Computed values

Task: estimate the PBEsol result for I(Te) (site 3 of 5) in TlGe3SbTe5 (Cm) (site fraction 1/15).
Answer: energy of substitution 0.07 eV

Task: estimate the HSE06 result for Cs2GeBr6(110) (Fm-3m) (thickness t = 3.8 Å).
Answer: E_vac − E_CBM 4.28 eV

Q: What does HSE06 give for Pb3SeTe2(110) (P4/nmm) (thickness t = 9.6 Å)?
A: The E_vac − E_CBM is 3.58 eV.

Q: What does PBEsol give for CaY3Zr2N6 (C2/m)?
A: The compression modulus is 187 GPa.

Task: estimate the PET-OMat-S (machine-learned potential) result for Nb(Hf) in Ba2LaHfO6 (C2/m) (site fraction 1/4).
Answer: energy of substitution 0.11 eV

Q: What does r2SCAN give for Sr2Bi2O2Se3(010) (C2/m) (thickness t = 4.1 Å)?
A: The E_vac − E_CBM is 2.69 eV.

Q: What does BLYP give for Br(Ge) (site 2 of 2) in 4H-Ge (site fraction 1/32) (remark: doubtful: it includes the strain energy of another functional's geometry)?
A: The energy of substitution is 0.88 eV.

Task: estimate the HLE17 result for YIrGa (Pnma).
Answer: electronic density of states near the Fermi level (within about 0.4 eV) 0.600 states/eV per atom